| formula | symmetry | method | remark | formation energy [eV atom⁻¹] |
|---|---|---|---|---|
| Rb2GeF2Cl4 | C2/m, No. 12 | BEEF-vdW | - | -1.96 |
| HgZn3Mg4As4 | P1, No. 1 | DFT (r2SCAN) | - | -0.36 |
| ScCaAgF6 | P3, No. 143 | PET-MAD-S 1.6 (machine-learned potential) | - | -3.56 |
| Cd2HgSSe2 | P3m1, No. 156 | MACE-MPA-0 (machine-learned potential) | - | -0.32 |
| ordered Cs0.4Li0.6I | C2/m, No. 12 | DFT (PBEsol) | - | -1.51 |
| GaZn2CuBa | Imm2, No. 44 | MACE-MPA-0 (machine-learned potential) | - | -0.21 |
| V5Mo2 | R-3m | PET-OMat-S (machine-learned potential) | - | -0.08 |
| BaSbAs | Amm2 | DFT (r2SCAN) | - | -0.94 |
| AgMgSc4 | P4/mmm, No. 123 | DFT-LDA | doubtful: it relaxed to a cell whose proportions differ from the given one's by over 8% | -0.09 |
| TlHCl | I4/mmm, No. 139 | DFT (PBEsol) | - | -0.62 |
| InB4N5 | I-4m2, No. 119 | DFT-LDA | - | -0.96 |
| CoW | Pmma, No. 51 | RPA@r2SCAN | doubtful: it includes the strain energy of another functional's geometry | 0.15 |